monoclinic Na₂SrI₄ in No. 12 / SCAN / electron effective mass m*: 0.63 m0
monoclinic Au₂Al₂SeS₃ in No. 8 / DFT-LDA (remark: doubtful) / electron effective mass m*: 0.49 m0
GaPOSe3 in P1 / TASK / electron effective mass m*: 1.00 m0
orthorhombic SrCaCdAsP in No. 36 / r²SCAN (remark: doubtful) / electron effective mass m*: 0.18 m0